DFT results

| compound | space group | system | functional | remark | result |
|---|---|---|---|---|---|
| MoP2 | P63/mmc, #194 | - | rSCAN | - | density of states within about 0.4 eV of the Fermi level 0.728 states/eV per atom |
| KTe2O6 | Fd-3m, #227 | - | DFT-PBE | - | density of states within about 0.4 eV of the Fermi level 0.076 states/eV per atom |
| VTa2NbS8 | Pmmm, #47 | (001)-plane biaxial strain: -3% | DFT-r2SCAN | - | density of states within about 0.4 eV of the Fermi level 0.430 states/eV per atom; spin polarisation near the Fermi level 21.32 %; largest spin moment on one atom 1.434 μB |
| Zr2WMo3N6 | P3m1, #156 | (11-20)-plane biaxial strain: -2% | DFT-r2SCAN | - | density of states within about 0.4 eV of the Fermi level 0.368 states/eV per atom; energy relative to the unstrained cell 18.77 meV/atom; mean in-plane stress, positive in tension -14.01 GPa |
| NbWMo2Se8 | P3m1, #156 | 6 GPa | PW91 | doubtful | density of states within about 0.4 eV of the Fermi level 0.214 states/eV per atom |
| Fe6PtPd5 | P4/mmm, #123 | - | DFT-PBE | - | density of states within about 0.4 eV of the Fermi level 0.773 states/eV per atom; spin polarisation near the Fermi level -57.89 %; largest spin moment on one atom 2.947 μB |
| ZrTiSn2S8 | P2/m, #10 | ε_biax = +1.6% in the (001) plane, all other strains zero | DFT (LDA) | - | density of states within about 0.4 eV of the Fermi level 0.215 states/eV per atom |
| RuMoSi4 | Cmme, #67 | - | DFT-PBE | - | density of states within about 0.4 eV of the Fermi level 0.185 states/eV per atom |
| ordered PtGe0.5Si0.5 | Pmc21, #26 | +0.75% [010] uniaxial strain | DFT-PBEsol | - | density of states within about 0.4 eV of the Fermi level 0.263 states/eV per atom; energy relative to the unstrained cell 0.411 meV/atom; uniaxial stress, positive in tension 1.219 GPa |
| Mo3ReS4Te4 | Pm, #6 | - | SCAN | - | density of states within about 0.4 eV of the Fermi level 0.304 states/eV per atom |
| HfVN2 | P4/mmm | spins ferromagnetic | DFT (LDA) | - | density of states within about 0.4 eV of the Fermi level 0.703 states/eV per atom; spin polarisation near the Fermi level 28.50 % |
| Sn2Sb2Te5 | P-1, #2 | - | DFT-PBEsol | - | density of states within about 0.4 eV of the Fermi level 0.271 states/eV per atom; energy relative to the Cm order 1.463 meV/atom |
| PtGa | P4/mmm | - | DFT-r2SCAN | - | density of states within about 0.4 eV of the Fermi level 0.315 states/eV per atom |
| AuSn | P3m1 | - | DFT (LDA) | - | density of states within about 0.4 eV of the Fermi level 0.409 states/eV per atom |
| Cd3Sn2ZnO6 | P4mm, #99 | - | DFT (LDA) | - | density of states within about 0.4 eV of the Fermi level 0.078 states/eV per atom |
| Ti3Ta5C4 | P3m1 | -1.5% uniaxial strain along [0001], other dimensions held | DFT-PBE | doubtful: the average over energy may be far from the value at the Fermi level itself, and can even change the other way | density of states within about 0.4 eV of the Fermi level 0.608 states/eV per atom |
| Mo3AlC2 | P63/mmc | on the lattice of Ta3AlC2 | DFT-PBEsol | - | density of states within about 0.4 eV of the Fermi level 0.742 states/eV per atom |
| HfZrNb2O8 | P2, #3 | cell parameters taken from HfZrTi2O8 | DFT (LDA) | doubtful | density of states within about 0.4 eV of the Fermi level 0.507 states/eV per atom |
| cubic spinel CuRh2O4 | - | (001)-plane biaxial strain: +1% | DFT-r2SCAN | doubtful | density of states within about 0.4 eV of the Fermi level 0.558 states/eV per atom; spin polarisation near the Fermi level -53.44 % |
| W3NbSSe7 | P3m1, #156 | - | GFN1-xTB (tight binding) | - | density of states within about 0.4 eV of the Fermi level 0.296 states/eV per atom |
| Sb | Im-3m, #229 | - | DFT-PBE | doubtful | density of states within about 0.4 eV of the Fermi level 0.592 states/eV per atom |
| Na2Mn2PAs | P4mm, #99 | non-spin-polarized | revPBE | - | density of states within about 0.4 eV of the Fermi level 0.913 states/eV per atom |
| ordered Si1.5Ge0.5C | P3m1, #156 | - | r2SCAN+rVV10+SOC | - | density of states within about 0.4 eV of the Fermi level 0.159 states/eV per atom |
| TaNbMo2Co8 | P3m1 | +1% uniaxial strain along [1-100] | DFT-PBEsol | - | density of states within about 0.4 eV of the Fermi level 1.482 states/eV per atom; spin polarisation near the Fermi level -4.28 %; largest spin moment on one atom 0.356 μB; energy relative to the unstrained cell 1.375 meV/atom; uniaxial stress, positive in tension 3.636 GPa |
| VW3S8 | Pmm2 | at 8 GPa | PBE+D3(BJ) | - | density of states within about 0.4 eV of the Fermi level 0.226 states/eV per atom |
| NbMoS4 | P-3m1, #164 | (0001)-plane biaxial strain: -1.6% | r2SCAN+D3(BJ) | doubtful: the average over energy may be far from the value at the Fermi level itself, and can even change the other way | density of states within about 0.4 eV of the Fermi level 0.337 states/eV per atom |
| ordered W0.375Mo0.625N | P3m1, #156 | 4 GPa | DFT-PBEsol | - | density of states within about 0.4 eV of the Fermi level 0.368 states/eV per atom |
| CoAg | R-3m | spins ferromagnetic | RPBE | - | density of states within about 0.4 eV of the Fermi level 1.119 states/eV per atom; spin polarisation near the Fermi level -74.21 %; largest spin moment on one atom 1.895 μB |
| TaWMo2Se8 | Cm, #8 | - | DFT (LDA) | doubtful | density of states within about 0.4 eV of the Fermi level 0.268 states/eV per atom |
| NbW2MoSe8 | Pmm2, #25 | -3% [001] uniaxial strain | DFT (LDA) | doubtful | density of states within about 0.4 eV of the Fermi level 0.274 states/eV per atom |
| NbTi3O8 | P2/m | -1% biaxial strain in the (010) plane | DFT-PBE | doubtful | density of states within about 0.4 eV of the Fermi level 0.355 states/eV per atom |
| Cu3S4 | Fd-3m, #227 | - | SCAN | - | density of states within about 0.4 eV of the Fermi level 0.780 states/eV per atom |